Rb2CdGeI6 (R-3) by r²SCAN+rVV10 -> nearest-neighbour Ge–I distance 2.97 Å, nearest-neighbour Cd–I distance 2.98 Å, nearest-neighbour Rb–I distance 3.63 Å
Sc2MgCu3 (No. 164) by r2SCAN -> nearest-neighbour Mg–Cu distance 2.72 Å, nearest-neighbour Sc–Cu distance 2.74 Å
La2BiSb (No. 166) by r²SCAN+rVV10 -> nearest-neighbour La–Sb distance 3.27 Å, nearest-neighbour La–Bi distance 3.31 Å
Rb2BaNpTe4 (No. 10) by r²SCAN+rVV10 -> nearest-neighbour Np–Te distance 3.04 Å, nearest-neighbour Ba–Te distance 3.42 Å, nearest-neighbour Rb–Te distance 3.56 Å
K2NaSmCl6 (No. 14) by r²SCAN+rVV10 -> nearest-neighbour Sm–Cl distance 2.69 Å, nearest-neighbour Na–Cl distance 2.74 Å, nearest-neighbour K–Cl distance 3.10 Å
PdPt2Cu3 (No. 123) by r2SCAN -> nearest-neighbour Pd–Cu distance 2.62 Å, nearest-neighbour Pt–Cu distance 2.63 Å
Ca2NiB10 (No. 55) by r2SCAN -> first-neighbor distance r(B–B) 1.67 Å, nearest-neighbour Ni–B distance 2.07 Å, nearest-neighbour Ca–B distance 2.85 Å
RbMnSbSe3 (Cmc21) by r²SCAN+rVV10 -> nearest-neighbour Mn–Se distance 2.50 Å, nearest-neighbour Sb–Se distance 2.68 Å, nearest-neighbour Rb–Se distance 3.45 Å
La6Cu5Au (No. 71) by r2SCAN -> nearest-neighbour La–Cu distance 3.12 Å, nearest-neighbour La–Au distance 3.21 Å
Zr2RhGe (No. 26) by r2SCAN -> nearest-neighbour Rh–Ge distance 2.66 Å, nearest-neighbour Zr–Rh distance 2.72 Å
LuBiTe3 (No. 160) by r²SCAN+rVV10 -> nearest-neighbour Lu–Te distance 2.95 Å, nearest-neighbour Bi–Te distance 3.02 Å
Pt3Cu2Ga (Cmmm) by r2SCAN -> nearest-neighbour Pt–Ga distance 2.59 Å, nearest-neighbour Pt–Cu distance 2.61 Å